lead tin sulfide (PbSnS2) (Pmmn, orthorhombic) was studied in WC (remark: doubtful: it includes the strain energy of another functional's geometry), where its enthalpy of formation equals -0.51 eV/atom.
TaRuO4 (I41md) was studied in MACE-MPA-0 (machine-learned potential), where its atomic volume equals 11.5 Å³/atom.
Within PET-MAD-S 1.6 (machine-learned potential), ordered PbS0.25Se0.25Te0.5 (C2/m, monoclinic) is found to have an enthalpy of formation of -0.59 eV/atom.
CaCr2O6 (C2/m) was studied in mTASK, where its maximum spin magnetic moment on a single atom equals 1.339 Bohr magnetons.
the sodium bifluoride (001) surface (Pnnm, orthorhombic) (film 10.3 angstroms in thickness) was studied in LDA (remark: doubtful: it includes the strain energy of another functional's geometry), where its surface energy γ equals 0.53 J m⁻².
A (001) slab of La-Ir-Al compound LaIrAl2 (Cmcm, orthorhombic) (film 14.6 angstroms in thickness) was studied in SevenNet-0 (machine-learned potential), where its surface energy γ equals 0.97 J m⁻².
A (11-20) slab of Co-Ni compound CoNi5 (P-6m2, hexagonal) (film 4.9 angstroms in thickness) was studied in HSE06, where its calculated band gap equals 0.00 eV.
the Mg-Zn-Sn compound Mg3Zn2Sn (P4/mmm, tetragonal) was studied in r²SCAN, where its lattice parameter a equals 3.273 angstrom and its c lattice constant equals 10.92 angstrom.
Within HSE06, the Ca-Ti-In-Ga compound CaTi2In2Ga2 (Imm2, orthorhombic) is found to have an electronic density of states near the Fermi level (within about 0.4 eV) of 0.580 states/eV per atom, a shear modulus (VRH average) of 46.08 GPa, an aggregate Young's modulus Y (VRH) of 116.0 GPa, a max. Γ phonon freq. (computed cell) of 246.8 cm^-1, an energy of mixing ΔE_mix (reference states: CaTi2Ga4 and CaTi2In4, both in space group I4/mmm) of 32.03 meV per atom and a Poisson's ratio (Voigt–Reuss–Hill average) of 0.259.
A (010) slab of lithium cadmium indium selenide (LiCdInSe3) (Cm, monoclinic) (film 10.5 angstroms in thickness) was studied in HSE06, where its calculated lowest direct bandgap equals 2.544 eV.
Within r2SCAN+rVV10, a Pd-on-Ti substitution (Pd_Ti) in 1T-titanium disulfide (P-3m1, trigonal) (1 out of 9) is found to have a calculated maximum gap around the Fermi energy of 0.259 eV and a calculated gap between the highest occupied and lowest unoccupied levels of 0.259 eV. In experiments on undoped TiS2 (P-3m1), the band gap is 0.2 eV (approximate, degenerate semiconductor).
Within PBEsol, the (001) surface of GdNbO4 (I41/a) (8.3 Å film) is found to have a surface energy γ of 0.87 J m⁻².
Within r2SCAN+rVV10, a (010) slab of Ta-Co compound Ta5Co (Cmmm, orthorhombic) (film 13.3 angstroms in thickness) is found to have a surface energy γ of 3.00 J m⁻².
Within HISS, S substituting for Te in PdTe2 (P-3m1) (1 in 36) is found to have an electronic density of states near the Fermi level (within about 0.4 eV) of 0.367 states/eV per atom.
A neutral Ar interstitial defect (Ar_i) in Sc-Ni-Al compound Sc3NiAl5 (P31m, trigonal) (27-atom host supercell) was studied in PBEsol, where its electronic density of states near the Fermi level (within about 0.4 eV) equals 0.412 states/eV per atom.
Within PBEsol, neutral antisite Mg on the Au sublattice (Mg_Au) in Mg-Au-Ag compound Mg2AuAg (P4/mmm, tetragonal) (32-atom host supercell) is found to have an electronic density of states near the Fermi level (within about 0.4 eV) of 0.290 states/eV per atom.
Within LDA, an Al-on-Sn substitution (Al_Sn) in ordered Sn0.2Ge0.8 (C2/m, monoclinic) (1 out of 6) is found to have an electronic density of states near the Fermi level (within about 0.4 eV) of 0.104 states/eV per atom.
Within PBEsol, chromium titanium hafnium nitride (CrTiHfN3) (P3m1, trigonal) (remark: not the ground state) is found to have a bulk elastic modulus of 278 GPa.
Within r²SCAN, the (100) surface of YHf2Zr3N6 (C2/m) (20.6 Å film) is found to have an average nearest-neighbor distance of 2.237 angstrom, a distance between the top and bottom atomic planes of the slab of 18.58 angstrom and a minimum interatomic distance of 2.101 angstrom.
A (111) slab of rubidium palladium fluoride (Rb2PdF6) (Fm-3m, cubic) (film 19.8 angstroms in thickness) was studied in r2SCAN+D3(BJ)-ATM, where its ionization energy equals 7.38 eV.
Within LDA, a Sb-on-Se substitution (Sb_Se) in CdAg2SiS3Se (Cm, monoclinic) (1 out of 4) (remark: doubtful: it includes the strain energy of another functional's geometry) is found to have an energy of substitution of 1.67 eV.
ordered Cd0.5Mg0.125Zn0.375O (P1, triclinic) was studied in MACE-MPA-0 (machine-learned potential), where its isotropic aggregate VS equals 2.216 km/s and its ΘD (elastic) equals 305.5 K.
CuFeSb2Te2 (Pmc21, orthorhombic) was studied in LDA (remark: not the ground state), where its electronic density of states near the Fermi level (within about 0.4 eV) equals 0.744 states/eV per atom, its electron spin polarization in an energy window around EF equals -53.87 % and its maximum spin magnetic moment on a single atom equals 2.161 Bohr magnetons.
Within HSE06, a neutral Sb vacancy (site 2 of 2) in Sr8Sb5Te (I-4) (28-atom cell) is found to have an electronic density of states near the Fermi level (within about 0.4 eV) of 0.101 states/eV per atom.
the Co-Ni-Ir-Al compound Co2Ni2IrAl5 (C2/m, monoclinic) was studied in MACE-MPA-0 (machine-learned potential), where its bulk elastic modulus equals 189 GPa.
A (010) slab of V-W compound V4W5 (C2/m, monoclinic) (film 6.5 angstroms in thickness) was studied in r²SCAN, where its average nearest-neighbor distance equals 2.620 angstrom, its distance between the top and bottom atomic planes of the slab equals 4.307 angstrom and its minimum interatomic distance equals 2.598 angstrom.
Within PBEsol, a (001) slab of Mn-Ga-Sn compound MnGaSn (I4/mmm, tetragonal) (film 18.3 angstroms in thickness) is found to have an average nearest-neighbor distance of 2.634 angstrom, a distance between the top and bottom atomic planes of the slab of 16.62 angstrom and a minimum interatomic distance of 2.522 angstrom.
Within HSE06, a neutral missing Ge atom (v_Ge) in In2Ag2GeSe6 (Cc, monoclinic) (44-atom host supercell) is found to have a calculated maximum gap around the Fermi energy of 1.168 eV and a calculated gap between the highest occupied and lowest unoccupied levels of 1.168 eV. When undoped In2Ag2GeSe6 (Cc) is measured, the optical gap is 1.59 eV (single crystal, 200 K).
Within r²SCAN, the Ni-Pd-Cu-Zn compound NiPdCu4Zn6 (I4/mmm, tetragonal) is found to have an electronic density of states near the Fermi level (within about 0.4 eV) of 0.320 states/eV per atom.
Within PBEsol+DMFT, a Ge-on-Ga substitution (Ge_Ga) in Cr-Ir-Ga compound CrIrGa2 (Fm-3m, cubic) (1 out of 16) is found to have a max. long-lived d moment (PM state) of 3.182 Bohr magnetons and a maximum equal-time d-shell moment of 3.482 Bohr magnetons.
the AlCdSbSe (11-20) surface (R3m, rhombohedral) (film 15.2 angstroms in thickness) was studied in r²SCAN, where its surface energy γ equals 0.48 J m⁻².
the W-Rh compound WRh2 (I41/amd, tetragonal) was studied in PBEsol (remark: without LO-TO splitting), where its highest optical phonon frequency at Γ equals 244 cm^-1.